Calculations on Hf3Cl10 (P-1, triclinic) with DFT (PBEsol) yield an electronic permittivity of 3.85, a lowest optical vibration at Γ of 21 cm⁻¹, a highest vibration at Γ, with the longitudinal shift of 366 cm⁻¹, a largest principal Born charge of Hf of 7.20 e and a largest principal refractive index of 2.53.
With DFT (r2SCAN), we obtain for TaRhGe (Pnma) a volume of 15.2 Å³ per atom.